formula, case, theory, remark, quadrupole coupling C_Q of ¹¹⁵In [MHz], field-gradient asymmetry η
amorphous-phase InGaZnO₄, "In atom (with a share of the trapped electrons; neighbours O at 2.10, 2.31 and 2.43 Å; nearest metal Zn at 2.64 Å; 2.85 Å from the defect) at interstitial H (charge -1; as a hydroxyl; nearest metals Ga at 2.3 Å, Ga at 2.5 Å, Zn at 2.8 Å, In at 2.9 Å and In at 3.0 Å)", r2SCAN meta-GGA, "such values missed their lab check, which had only other elements; a learned potential made the glass; it may ionize in a larger cell; metals trap two of the electrons, and in HSE06 such forms are almost never as stable as charge +1; includes a lasting rearrangement of the glass", -429, 0.53